First-principles data

trigonal Ra₂N (No. 164), (01-13) surface | r²SCAN+D4 | surface formation energy: 0.30 J/m2
MgCu2Si2 (I4/mmm), (103) surface | DFT (r2SCAN) | surface formation energy: 1.17 J/m2
monoclinic Y₄Fe₂O₉ (No. 14), (011) surface | DFT (r2SCAN) | surface formation energy: 1.17 J/m2
CaRh3Ge2 (Imma), (011) surface | DFT (r2SCAN) | surface formation energy: 1.66 J/m2
W3Cu2SiC (Fd-3m), (311) surface | DFT (r2SCAN) | surface formation energy: 3.01 J/m2
rhombohedral BiPt₂P₇F₂₄ (No. 160), (0001) surface | r²SCAN+rVV10 | surface formation energy: 0.16 J/m2
monoclinic LiAl₁₆Te₈S₁₆ (No. 8), (111) surface | DFT (r2SCAN) (remark: perhaps lowered by a distortion) | surface formation energy: 0.48 J/m2
Sr12GdBi10Cu12ScS36 (Pm), (011) surface | DFT (r2SCAN) | surface formation energy: 0.40 J/m2
monoclinic CrAl₂C₂ (No. 5), (310) surface | DFT (r2SCAN) | surface formation energy: 1.71 J/m2
cubic CuMg₂₄Cd₆GaS₃₂ (No. 215), (110) surface | DFT (r2SCAN) | surface formation energy: 0.63 J/m2
monoclinic Mg₁₁V₁₀O₂₁ (No. 8), (023) surface | DFT (r2SCAN) (remark: may be polar) | surface formation energy: 1.92 J/m2
trigonal Gd₂C (digadolinium carbide) (No. 164), (10-13) surface | DFT (r2SCAN) | surface formation energy: 1.07 J/m2
La3YTe6 (R3), (0001) surface | r²SCAN+rVV10 | surface formation energy: 0.34 J/m2
NiMnAl4O9 (Cc), (001) surface | r²SCAN+U | surface formation energy: 1.79 J/m2
cubic ZrTaRu₂ (No. 225), (211) surface | DFT (r2SCAN) | surface formation energy: 2.24 J/m2
orthorhombic Mn₄AlB₄ (No. 71), (010) surface | DFT (r2SCAN) | surface formation energy: 1.93 J/m2